DFT results

Within revPBE+D3(BJ), ordered Mg$_{0.5}$Zn$_{0.5}$O in P4/mmm, No. 123 is found to have an excess enthalpy over a mechanical mixture of Fm-3m MgO and Fm-3m ZnO of -3.195 meV/atom.
Within WC, MgZn3O4 in Pm-3m is found to have an excess enthalpy over a mechanical mixture of Fm-3m MgO and Fm-3m ZnO of -11.24 meV/atom.
ordered Mg$_{0.75}$Zn$_{0.25}$O in Pm-3m, No. 221 was studied in DFT-r2SCAN (remark: doubtful: it includes the strain energy of another functional's geometry), where its excess enthalpy over a mechanical mixture of Fm-3m MgO and Fm-3m ZnO equals -4.052 meV/atom.